First-principles data

When AgMgBeAlTe₄ (I-4) is calculated with r²SCAN+rVV10, the formation energy from the elements is -0.55 eV per atom.